Relaxed structures from a DFT study of Si at the Σ11 (332)[1-10] symmetric tilt grain boundary in fcc Al

They can include metastable forms and reference structures, such as a clean host or a free molecule. Learned potentials proposed many of the starting structures, and made any amorphous part.

A periodic cell (203 Al and 1 Si atoms), relaxed in r2SCAN with the first 30 atoms held:
204
Lattice="8.4739 0 0 0 13.2488 0 0 0 29.6866" pbc="T T T"
Al 0.706 9.904 0.593
Al 3.531 9.904 0.593
Al 6.355 9.904 0.593
Al 2.118 12.326 0.633
Al 4.943 12.326 0.633
Al 7.768 12.326 0.633
Al 0.706 1.39 1.273
Al 3.531 1.39 1.273
Al 6.355 1.39 1.273
Al 2.118 3.898 1.685
Al 4.943 3.898 1.685
Al 7.768 3.898 1.685
Al 0.706 6.35 1.852
Al 3.531 6.35 1.852
Al 6.355 6.35 1.852
Al 0.706 12.974 27.834
Al 3.531 12.974 27.834
Al 6.355 12.974 27.834
Al 2.118 10.523 28.001
Al 4.943 10.523 28.001
Al 7.768 10.523 28.001
Al 0.706 8.014 28.413
Al 3.531 8.014 28.413
Al 6.355 8.014 28.413
Al 0.706 3.279 29.094
Al 3.531 3.279 29.094
Al 6.355 3.279 29.094
Al 2.118 5.701 29.053
Al 4.943 5.701 29.053
Al 7.768 5.701 29.053
Al 2.124 8.669 2.566
Al 4.949 8.668 2.566
Al 7.774 8.669 2.566
Al 0.71 11.178 2.969
Al 3.535 11.178 2.969
Al 6.36 11.179 2.97
Al 2.122 0.279 3.395
Al 4.947 0.28 3.395
Al 7.771 0.279 3.395
Al 0.716 2.697 3.807
Al 3.541 2.697 3.807
Al 6.367 2.696 3.806
Al 2.134 5.133 4.168
Al 4.959 5.133 4.166
Al 7.784 5.133 4.166
Al 0.72 7.492 4.653
Al 3.545 7.493 4.654
Al 6.369 7.492 4.652
Al 2.129 9.927 5.081
Al 4.953 9.927 5.082
Al 7.779 9.927 5.082
Al 0.72 12.332 5.544
Al 3.545 12.332 5.543
Al 6.37 12.333 5.546
Al 2.132 1.502 5.939
Al 4.958 1.501 5.939
Al 7.781 1.501 5.94
Al 0.724 3.91 6.348
Al 3.549 3.911 6.347
Al 6.374 3.91 6.347
Al 2.143 6.304 6.777
Al 4.968 6.303 6.776
Al 7.791 6.302 6.777
Al 0.732 8.721 7.2
Al 3.557 8.721 7.201
Al 6.38 8.72 7.198
Al 2.14 11.124 7.663
Al 4.965 11.122 7.662
Al 7.79 11.123 7.662
Al 0.729 0.29 8.083
Al 3.553 0.289 8.082
Al 6.378 0.288 8.086
Al 2.148 2.684 8.509
Al 4.973 2.684 8.508
Al 7.797 2.683 8.509
Al 0.739 5.092 8.919
Al 3.564 5.093 8.919
Al 6.388 5.093 8.918
Al 2.152 7.51 9.316
Al 4.974 7.508 9.315
Al 7.801 7.509 9.315
Al 0.744 9.92 9.782
Al 3.565 9.919 9.781
Al 6.391 9.919 9.778
Al 2.152 12.346 10.211
Al 4.973 12.348 10.214
Al 7.805 12.349 10.214
Al 0.736 1.459 10.684
Al 3.563 1.46 10.684
Al 6.387 1.457 10.691
Al 2.156 3.898 11.046
Al 4.981 3.898 11.045
Al 7.804 3.898 11.046
Al 0.751 6.312 11.467
Al 3.571 6.312 11.465
Al 6.398 6.309 11.465
Al 2.161 8.672 11.886
Al 4.987 8.665 11.879
Al 7.811 8.664 11.878
Al 0.761 11.167 12.316
Al 3.558 11.17 12.316
Al 6.396 11.17 12.296
Al 4.991 0.236 13.012
Al 7.815 0.235 13.013
Al 2.167 0.256 12.997
Al 0.754 2.694 13.161
Al 3.582 2.695 13.161
Al 6.405 2.696 13.162
Al 2.163 5.206 13.592
Al 4.988 5.199 13.591
Al 7.814 5.198 13.59
Al 0.761 7.53 14.197
Al 3.576 7.528 14.198
Al 6.404 7.512 14.204
Si 2.165 9.9 14.204
Al 4.981 9.925 14.253
Al 7.822 9.922 14.251
Al 2.17 3.285 15.436
Al 4.995 3.283 15.44
Al 7.819 3.284 15.44
Al 0.76 0.862 15.479
Al 3.581 0.862 15.478
Al 6.406 0.868 15.479
Al 2.168 11.756 16.014
Al 4.993 11.8 16.116
Al 7.811 11.801 16.114
Al 0.766 9.291 16.499
Al 3.565 9.294 16.5
Al 6.404 9.287 16.523
Al 2.168 6.833 16.652
Al 4.991 6.831 16.657
Al 7.819 6.833 16.659
Al 0.752 4.528 17.402
Al 3.574 4.528 17.402
Al 6.399 4.525 17.404
Al 2.162 2.015 17.808
Al 4.986 2.012 17.81
Al 7.814 2.011 17.809
Al 0.763 12.905 18.209
Al 3.564 12.905 18.21
Al 6.4 12.913 18.23
Al 2.157 10.498 18.606
Al 4.979 10.49 18.635
Al 7.809 10.491 18.635
Al 0.742 8.059 18.986
Al 3.564 8.06 18.987
Al 6.39 8.054 18.994
Al 2.155 5.703 19.485
Al 4.979 5.704 19.483
Al 7.805 5.704 19.484
Al 0.745 3.268 19.915
Al 3.569 3.267 19.915
Al 6.394 3.268 19.914
Al 2.153 0.858 20.372
Al 4.976 0.856 20.371
Al 7.805 0.856 20.371
Al 0.743 11.69 20.761
Al 3.564 11.691 20.762
Al 6.391 11.691 20.763
Al 2.151 9.29 21.166
Al 4.972 9.286 21.172
Al 7.802 9.287 21.172
Al 0.731 6.899 21.606
Al 3.555 6.9 21.606
Al 6.38 6.898 21.606
Al 2.142 4.483 22.029
Al 4.967 4.482 22.027
Al 7.791 4.482 22.028
Al 0.733 2.076 22.488
Al 3.559 2.077 22.489
Al 6.383 2.075 22.489
Al 2.145 12.909 22.91
Al 4.969 12.908 22.908
Al 7.794 12.907 22.907
Al 0.726 10.518 23.334
Al 3.551 10.518 23.335
Al 6.375 10.517 23.334
Al 2.135 8.115 23.745
Al 4.958 8.114 23.747
Al 7.785 8.114 23.748
Al 0.722 5.699 24.144
Al 3.548 5.699 24.145
Al 6.372 5.698 24.145
Al 2.131 3.291 24.606
Al 4.956 3.29 24.606
Al 7.78 3.29 24.606
Al 0.719 0.855 25.035
Al 3.546 0.855 25.036
Al 6.37 0.855 25.035
Al 2.136 11.746 25.518
Al 4.96 11.747 25.517
Al 7.785 11.747 25.517
Al 0.717 9.314 25.879
Al 3.542 9.314 25.879
Al 6.367 9.314 25.879
Al 2.123 6.899 26.293
Al 4.948 6.899 26.293
Al 7.773 6.899 26.294
Al 0.711 4.548 26.717
Al 3.537 4.548 26.717
Al 6.362 4.547 26.717
Al 2.125 2.041 27.12
Al 4.95 2.041 27.121
Al 7.774 2.041 27.121

A periodic cell (204 Al and 1 Si atoms), relaxed in r2SCAN with the first 30 atoms held:
205
Lattice="8.4739 0 0 0 13.2488 0 0 0 29.6866" pbc="T T T"
Al 0.706 9.904 0.593
Al 3.531 9.904 0.593
Al 6.355 9.904 0.593
Al 2.118 12.326 0.633
Al 4.943 12.326 0.633
Al 7.768 12.326 0.633
Al 0.706 1.39 1.273
Al 3.531 1.39 1.273
Al 6.355 1.39 1.273
Al 2.118 3.898 1.685
Al 4.943 3.898 1.685
Al 7.768 3.898 1.685
Al 0.706 6.35 1.852
Al 3.531 6.35 1.852
Al 6.355 6.35 1.852
Al 0.706 12.974 27.834
Al 3.531 12.974 27.834
Al 6.355 12.974 27.834
Al 2.118 10.523 28.001
Al 4.943 10.523 28.001
Al 7.768 10.523 28.001
Al 0.706 8.014 28.413
Al 3.531 8.014 28.413
Al 6.355 8.014 28.413
Al 0.706 3.279 29.094
Al 3.531 3.279 29.094
Al 6.355 3.279 29.094
Al 2.118 5.701 29.053
Al 4.943 5.701 29.053
Al 7.768 5.701 29.053
Al 2.125 8.663 2.552
Al 4.948 8.668 2.553
Al 7.774 8.667 2.554
Al 0.71 11.177 2.958
Al 3.537 11.176 2.958
Al 6.359 11.176 2.959
Al 2.124 0.275 3.382
Al 4.949 0.273 3.382
Al 7.772 0.273 3.381
Al 0.717 2.693 3.793
Al 3.542 2.691 3.793
Al 6.367 2.692 3.793
Al 2.135 5.128 4.152
Al 4.959 5.13 4.152
Al 7.782 5.128 4.153
Al 0.719 7.486 4.627
Al 3.543 7.488 4.628
Al 6.368 7.487 4.629
Al 2.13 9.922 5.059
Al 4.954 9.922 5.058
Al 7.777 9.923 5.061
Al 0.721 12.326 5.524
Al 3.546 12.326 5.523
Al 6.37 12.326 5.523
Al 2.134 1.49 5.912
Al 4.958 1.494 5.917
Al 7.782 1.49 5.913
Al 0.723 3.9 6.317
Al 3.548 3.898 6.318
Al 6.374 3.898 6.319
Al 2.141 6.295 6.74
Al 4.966 6.295 6.742
Al 7.79 6.295 6.741
Al 0.731 8.716 7.164
Al 3.557 8.718 7.16
Al 6.381 8.716 7.162
Al 2.142 11.12 7.632
Al 4.964 11.12 7.631
Al 7.787 11.118 7.635
Al 0.73 0.278 8.053
Al 3.555 0.281 8.056
Al 6.376 0.281 8.058
Al 2.148 2.666 8.466
Al 4.972 2.67 8.477
Al 7.798 2.666 8.466
Al 0.738 5.08 8.864
Al 3.565 5.077 8.862
Al 6.385 5.079 8.863
Al 2.149 7.502 9.261
Al 4.974 7.511 9.258
Al 7.799 7.501 9.261
Al 0.739 9.914 9.738
Al 3.571 9.915 9.737
Al 6.384 9.916 9.736
Al 2.152 12.344 10.183
Al 4.976 12.34 10.181
Al 7.801 12.342 10.182
Al 0.738 1.442 10.661
Al 3.564 1.442 10.667
Al 6.382 1.44 10.667
Al 2.153 3.865 10.959
Al 4.977 3.885 11.014
Al 7.8 3.866 10.962
Al 0.743 6.307 11.383
Al 3.588 6.321 11.362
Al 6.379 6.32 11.364
Al 2.175 8.675 11.818
Al 7.791 8.675 11.818
Al 4.983 8.656 11.862
Al 0.745 11.165 12.265
Al 3.576 11.159 12.263
Al 6.39 11.156 12.261
Al 2.167 0.221 13.003
Al 4.989 0.218 12.994
Al 7.81 0.217 13.009
Al 0.751 2.663 13.127
Al 3.585 2.67 13.146
Al 6.393 2.67 13.144
Al 2.231 5.137 13.383
Al 7.74 5.135 13.386
Al 4.985 5.195 13.532
Al 0.752 7.588 13.994
Al 3.58 7.503 14.196
Al 6.396 7.503 14.2
Al 2.175 9.931 14.239
Al 4.988 9.922 14.246
Al 7.802 9.927 14.238
Al 2.196 3.285 15.432
Al 4.988 3.321 15.443
Al 7.782 3.287 15.436
Si 0.752 5.463 15.386
Al 0.753 0.888 15.486
Al 3.586 0.874 15.479
Al 6.393 0.87 15.48
Al 2.159 11.808 16.123
Al 4.984 11.815 16.119
Al 7.813 11.81 16.12
Al 0.752 9.308 16.528
Al 3.585 9.323 16.538
Al 6.389 9.323 16.539
Al 4.984 6.846 16.686
Al 2.217 6.939 16.906
Al 7.749 6.935 16.905
Al 3.571 4.529 17.446
Al 6.387 4.524 17.451
Al 0.739 4.4 17.618
Al 2.164 2.011 17.825
Al 4.983 2.027 17.823
Al 7.799 2.01 17.826
Al 0.746 12.924 18.244
Al 3.572 12.921 18.248
Al 6.391 12.918 18.243
Al 2.153 10.51 18.662
Al 4.979 10.518 18.662
Al 7.803 10.509 18.658
Al 0.736 8.09 19.068
Al 3.581 8.101 19.069
Al 6.367 8.1 19.063
Al 2.155 5.718 19.544
Al 4.974 5.718 19.525
Al 7.794 5.719 19.547
Al 3.56 3.275 19.95
Al 6.389 3.276 19.949
Al 0.742 3.239 20.024
Al 2.154 0.86 20.4
Al 4.972 0.874 20.394
Al 7.792 0.861 20.402
Al 0.736 11.706 20.785
Al 3.564 11.707 20.791
Al 6.385 11.706 20.792
Al 2.148 9.308 21.216
Al 4.972 9.312 21.221
Al 7.793 9.308 21.215
Al 0.725 6.907 21.64
Al 3.554 6.909 21.648
Al 6.376 6.909 21.647
Al 2.142 4.49 22.074
Al 4.962 4.489 22.058
Al 7.784 4.492 22.073
Al 0.731 2.075 22.535
Al 3.557 2.082 22.518
Al 6.379 2.081 22.518
Al 2.143 12.916 22.932
Al 4.968 12.916 22.927
Al 7.79 12.915 22.933
Al 0.724 10.53 23.36
Al 3.549 10.53 23.362
Al 6.373 10.53 23.362
Al 2.132 8.12 23.773
Al 4.958 8.12 23.774
Al 7.78 8.12 23.771
Al 0.719 5.703 24.171
Al 3.544 5.704 24.171
Al 6.369 5.703 24.17
Al 2.13 3.296 24.629
Al 4.954 3.294 24.627
Al 7.779 3.296 24.631
Al 0.72 0.858 25.058
Al 3.544 0.86 25.051
Al 6.369 0.86 25.052
Al 2.135 11.751 25.532
Al 4.959 11.752 25.531
Al 7.783 11.752 25.533
Al 0.716 9.317 25.889
Al 3.541 9.316 25.89
Al 6.365 9.316 25.891
Al 2.122 6.9 26.307
Al 4.948 6.9 26.306
Al 7.772 6.9 26.308
Al 0.711 4.551 26.729
Al 3.535 4.553 26.73
Al 6.362 4.552 26.729
Al 2.127 2.042 27.134
Al 4.948 2.042 27.13
Al 7.774 2.041 27.135

A periodic cell (203 Al and 1 Si atoms), relaxed in r2SCAN with the first 30 atoms held:
204
Lattice="8.4739 0 0 0 13.2488 0 0 0 29.6866" pbc="T T T"
Al 0.706 9.904 0.593
Al 3.531 9.904 0.593
Al 6.355 9.904 0.593
Al 2.118 12.326 0.633
Al 4.943 12.326 0.633
Al 7.768 12.326 0.633
Al 0.706 1.39 1.273
Al 3.531 1.39 1.273
Al 6.355 1.39 1.273
Al 2.118 3.898 1.685
Al 4.943 3.898 1.685
Al 7.768 3.898 1.685
Al 0.706 6.35 1.852
Al 3.531 6.35 1.852
Al 6.355 6.35 1.852
Al 0.706 12.974 27.834
Al 3.531 12.974 27.834
Al 6.355 12.974 27.834
Al 2.118 10.523 28.001
Al 4.943 10.523 28.001
Al 7.768 10.523 28.001
Al 0.706 8.014 28.413
Al 3.531 8.014 28.413
Al 6.355 8.014 28.413
Al 0.706 3.279 29.094
Al 3.531 3.279 29.094
Al 6.355 3.279 29.094
Al 2.118 5.701 29.053
Al 4.943 5.701 29.053
Al 7.768 5.701 29.053
Al 2.125 8.663 2.563
Al 4.95 8.664 2.564
Al 7.773 8.663 2.563
Al 0.711 11.171 2.968
Al 3.536 11.171 2.968
Al 6.361 11.171 2.968
Al 2.123 0.271 3.392
Al 4.948 0.271 3.391
Al 7.772 0.271 3.391
Al 0.716 2.687 3.804
Al 3.541 2.687 3.805
Al 6.365 2.686 3.804
Al 2.134 5.12 4.166
Al 4.958 5.12 4.167
Al 7.784 5.12 4.167
Al 0.719 7.477 4.648
Al 3.545 7.477 4.648
Al 6.369 7.477 4.65
Al 2.13 9.911 5.079
Al 4.955 9.911 5.078
Al 7.779 9.911 5.079
Al 0.722 12.318 5.541
Al 3.546 12.319 5.541
Al 6.371 12.317 5.541
Al 2.133 1.485 5.937
Al 4.96 1.485 5.937
Al 7.782 1.484 5.937
Al 0.723 3.889 6.346
Al 3.55 3.889 6.346
Al 6.373 3.889 6.346
Al 2.143 6.28 6.771
Al 4.968 6.279 6.772
Al 7.793 6.279 6.772
Al 0.732 8.697 7.193
Al 3.558 8.696 7.194
Al 6.382 8.696 7.193
Al 2.142 11.1 7.658
Al 4.968 11.101 7.658
Al 7.789 11.1 7.658
Al 0.73 0.265 8.079
Al 3.557 0.265 8.08
Al 6.38 0.267 8.08
Al 2.151 2.656 8.509
Al 4.973 2.656 8.51
Al 7.8 2.657 8.509
Al 0.745 5.062 8.915
Al 3.562 5.061 8.916
Al 6.39 5.064 8.915
Al 2.152 7.477 9.305
Al 4.978 7.476 9.307
Al 7.802 7.477 9.307
Al 0.743 9.886 9.77
Al 3.569 9.885 9.77
Al 6.394 9.884 9.774
Al 2.155 12.315 10.204
Al 4.98 12.319 10.205
Al 7.803 12.317 10.207
Al 0.741 1.419 10.689
Al 3.564 1.417 10.688
Al 6.389 1.421 10.694
Al 4.982 3.861 11.04
Al 7.808 3.861 11.039
Al 2.157 3.859 11.052
Al 0.753 6.282 11.45
Al 3.574 6.283 11.453
Al 6.399 6.277 11.456
Al 2.163 8.634 11.87
Al 4.986 8.625 11.88
Al 7.814 8.625 11.878
Al 0.751 11.137 12.288
Al 3.577 11.136 12.289
Al 6.4 11.137 12.289
Al 2.168 0.185 13.039
Al 4.995 0.198 13.037
Al 7.819 0.196 13.04
Al 0.753 2.649 13.158
Al 3.585 2.644 13.158
Al 6.406 2.658 13.162
Si 2.166 5.182 13.464
Al 4.972 5.158 13.559
Al 7.836 5.157 13.554
Al 0.781 7.447 14.214
Al 3.564 7.449 14.213
Al 6.41 7.468 14.199
Al 2.173 9.884 14.252
Al 4.994 9.884 14.252
Al 7.823 9.883 14.253
Al 4.994 3.31 15.441
Al 7.818 3.312 15.441
Al 2.169 3.443 15.376
Al 0.767 0.921 15.494
Al 3.57 0.921 15.495
Al 6.406 0.901 15.489
Al 2.163 11.827 16.088
Al 4.987 11.832 16.079
Al 7.817 11.833 16.08
Al 0.756 9.332 16.534
Al 3.584 9.33 16.533
Al 6.406 9.323 16.528
Al 2.168 6.889 16.727
Al 4.991 6.871 16.678
Al 7.819 6.874 16.683
Al 0.748 4.561 17.405
Al 3.576 4.561 17.406
Al 6.398 4.56 17.405
Al 4.987 2.05 17.812
Al 2.163 2.069 17.773
Al 7.811 2.051 17.812
Al 0.752 12.949 18.214
Al 3.573 12.948 18.213
Al 6.399 12.941 18.212
Al 2.157 10.536 18.641
Al 4.982 10.536 18.638
Al 7.806 10.536 18.639
Al 0.738 8.096 19.006
Al 3.567 8.097 19.008
Al 6.388 8.093 19.003
Al 2.154 5.738 19.49
Al 4.978 5.737 19.49
Al 7.803 5.738 19.489
Al 0.746 3.302 19.912
Al 3.568 3.302 19.913
Al 6.393 3.302 19.917
Al 2.153 0.898 20.36
Al 4.978 0.89 20.372
Al 7.801 0.89 20.371
Al 0.741 11.727 20.767
Al 3.565 11.728 20.768
Al 6.39 11.726 20.768
Al 2.148 9.318 21.181
Al 4.974 9.319 21.18
Al 7.797 9.319 21.181
Al 0.73 6.923 21.611
Al 3.554 6.923 21.612
Al 6.379 6.924 21.61
Al 2.141 4.507 22.032
Al 4.966 4.507 22.031
Al 7.791 4.506 22.031
Al 0.734 2.101 22.488
Al 3.558 2.1 22.488
Al 6.383 2.102 22.491
Al 2.144 12.934 22.908
Al 4.969 12.934 22.911
Al 7.794 12.934 22.91
Al 0.725 10.541 23.339
Al 3.551 10.541 23.34
Al 6.375 10.542 23.34
Al 2.134 8.132 23.75
Al 4.959 8.134 23.751
Al 7.783 8.133 23.75
Al 0.721 5.715 24.147
Al 3.547 5.715 24.148
Al 6.371 5.715 24.146
Al 2.13 3.307 24.608
Al 4.955 3.306 24.608
Al 7.78 3.306 24.608
Al 0.72 0.871 25.035
Al 3.546 0.871 25.035
Al 6.37 0.872 25.035
Al 2.135 11.762 25.52
Al 4.96 11.762 25.52
Al 7.784 11.762 25.52
Al 0.717 9.326 25.879
Al 3.542 9.325 25.879
Al 6.366 9.326 25.88
Al 2.123 6.908 26.294
Al 4.948 6.908 26.293
Al 7.773 6.908 26.293
Al 0.711 4.556 26.719
Al 3.536 4.557 26.72
Al 6.361 4.557 26.721
Al 2.126 2.046 27.122
Al 4.949 2.046 27.122
Al 7.774 2.045 27.122

A periodic cell (203 Al and 1 Si atoms), relaxed in r2SCAN with the first 30 atoms held:
204
Lattice="8.4739 0 0 0 13.2488 0 0 0 29.6866" pbc="T T T"
Al 0.706 9.904 0.593
Al 3.531 9.904 0.593
Al 6.355 9.904 0.593
Al 2.118 12.326 0.633
Al 4.943 12.326 0.633
Al 7.768 12.326 0.633
Al 0.706 1.39 1.273
Al 3.531 1.39 1.273
Al 6.355 1.39 1.273
Al 2.118 3.898 1.685
Al 4.943 3.898 1.685
Al 7.768 3.898 1.685
Al 0.706 6.35 1.852
Al 3.531 6.35 1.852
Al 6.355 6.35 1.852
Al 0.706 12.974 27.834
Al 3.531 12.974 27.834
Al 6.355 12.974 27.834
Al 2.118 10.523 28.001
Al 4.943 10.523 28.001
Al 7.768 10.523 28.001
Al 0.706 8.014 28.413
Al 3.531 8.014 28.413
Al 6.355 8.014 28.413
Al 0.706 3.279 29.094
Al 3.531 3.279 29.094
Al 6.355 3.279 29.094
Al 2.118 5.701 29.053
Al 4.943 5.701 29.053
Al 7.768 5.701 29.053
Al 2.125 8.667 2.565
Al 4.95 8.666 2.563
Al 7.775 8.667 2.564
Al 0.711 11.173 2.969
Al 3.536 11.174 2.969
Al 6.362 11.173 2.969
Al 2.124 0.273 3.392
Al 4.949 0.274 3.393
Al 7.772 0.274 3.392
Al 0.717 2.689 3.807
Al 3.543 2.689 3.806
Al 6.367 2.688 3.807
Al 2.136 5.124 4.166
Al 4.961 5.123 4.167
Al 7.785 5.123 4.166
Al 0.721 7.484 4.649
Al 3.546 7.483 4.648
Al 6.37 7.483 4.649
Al 2.132 9.918 5.082
Al 4.956 9.918 5.078
Al 7.781 9.919 5.081
Al 0.722 12.324 5.54
Al 3.547 12.322 5.542
Al 6.372 12.323 5.543
Al 2.135 1.489 5.939
Al 4.96 1.488 5.94
Al 7.784 1.49 5.939
Al 0.726 3.895 6.347
Al 3.551 3.895 6.349
Al 6.376 3.895 6.349
Al 2.146 6.289 6.773
Al 4.97 6.288 6.773
Al 7.795 6.289 6.773
Al 0.736 8.711 7.201
Al 3.558 8.706 7.194
Al 6.385 8.707 7.194
Al 2.14 11.111 7.658
Al 4.968 11.112 7.657
Al 7.796 11.112 7.659
Al 0.732 0.272 8.082
Al 3.553 0.272 8.084
Al 6.386 0.272 8.083
Al 2.151 2.665 8.513
Al 4.976 2.661 8.515
Al 7.8 2.664 8.512
Al 0.743 5.068 8.914
Al 3.566 5.072 8.916
Al 6.392 5.071 8.917
Al 2.153 7.486 9.304
Al 4.979 7.488 9.307
Al 7.806 7.488 9.305
Al 0.746 9.905 9.788
Al 3.567 9.898 9.762
Al 6.399 9.897 9.761
Al 2.147 12.328 10.219
Al 4.98 12.334 10.195
Al 7.817 12.325 10.216
Al 0.74 1.435 10.691
Al 3.563 1.43 10.697
Al 6.392 1.43 10.698
Al 2.16 3.873 11.05
Al 4.984 3.874 11.047
Al 7.808 3.873 11.049
Al 0.754 6.29 11.451
Al 3.578 6.294 11.453
Al 6.403 6.293 11.453
Al 2.169 8.649 11.867
Al 4.991 8.643 11.87
Al 7.812 8.651 11.866
Al 3.58 11.15 12.257
Al 6.4 11.148 12.255
Si 0.753 11.184 12.283
Al 2.162 0.173 13.037
Al 4.998 0.203 13.03
Al 7.829 0.166 13.045
Al 0.759 2.653 13.166
Al 3.583 2.667 13.164
Al 6.41 2.666 13.166
Al 2.167 5.199 13.577
Al 4.994 5.194 13.575
Al 7.821 5.199 13.577
Al 0.762 7.54 14.184
Al 3.585 7.522 14.197
Al 6.413 7.522 14.197
Al 4.997 9.938 14.235
Al 2.159 9.975 14.21
Al 7.837 9.976 14.21
Al 2.17 3.305 15.435
Al 4.996 3.309 15.437
Al 7.82 3.305 15.435
Al 0.759 0.891 15.493
Al 3.585 0.893 15.487
Al 6.405 0.894 15.491
Al 2.168 11.827 16.107
Al 4.99 11.823 16.108
Al 7.813 11.828 16.107
Al 0.758 9.329 16.498
Al 3.578 9.319 16.504
Al 6.412 9.32 16.505
Al 2.167 6.863 16.656
Al 4.994 6.86 16.66
Al 7.821 6.863 16.656
Al 0.75 4.553 17.399
Al 3.575 4.552 17.4
Al 6.4 4.55 17.402
Al 2.164 2.039 17.813
Al 4.987 2.04 17.812
Al 7.813 2.04 17.814
Al 0.75 12.934 18.226
Al 3.575 12.934 18.229
Al 6.4 12.934 18.228
Al 2.157 10.518 18.633
Al 4.982 10.517 18.632
Al 7.808 10.518 18.632
Al 0.741 8.083 18.983
Al 3.563 8.082 18.986
Al 6.391 8.081 18.984
Al 2.154 5.727 19.483
Al 4.979 5.728 19.481
Al 7.804 5.727 19.484
Al 0.743 3.291 19.918
Al 3.569 3.291 19.917
Al 6.392 3.292 19.917
Al 2.152 0.88 20.378
Al 4.977 0.88 20.378
Al 7.801 0.88 20.378
Al 0.74 11.711 20.768
Al 3.564 11.711 20.768
Al 6.39 11.711 20.767
Al 2.15 9.306 21.172
Al 4.974 9.306 21.172
Al 7.798 9.306 21.174
Al 0.73 6.917 21.605
Al 3.555 6.917 21.605
Al 6.379 6.916 21.605
Al 2.142 4.499 22.03
Al 4.967 4.499 22.03
Al 7.791 4.5 22.029
Al 0.733 2.093 22.493
Al 3.558 2.092 22.493
Al 6.382 2.093 22.493
Al 2.144 12.923 22.913
Al 4.969 12.923 22.912
Al 7.794 12.924 22.913
Al 0.725 10.532 23.339
Al 3.55 10.531 23.338
Al 6.375 10.531 23.338
Al 2.134 8.126 23.747
Al 4.959 8.127 23.748
Al 7.783 8.127 23.748
Al 0.722 5.71 24.144
Al 3.546 5.709 24.145
Al 6.371 5.71 24.144
Al 2.131 3.302 24.608
Al 4.955 3.303 24.608
Al 7.78 3.303 24.608
Al 0.721 0.865 25.037
Al 3.545 0.865 25.037
Al 6.37 0.865 25.036
Al 2.135 11.755 25.519
Al 4.96 11.756 25.52
Al 7.785 11.756 25.52
Al 0.717 9.321 25.879
Al 3.542 9.321 25.879
Al 6.366 9.321 25.88
Al 2.123 6.905 26.293
Al 4.948 6.904 26.293
Al 7.772 6.904 26.292
Al 0.711 4.553 26.719
Al 3.536 4.554 26.72
Al 6.36 4.555 26.719
Al 2.125 2.043 27.122
Al 4.949 2.044 27.121
Al 7.775 2.043 27.122
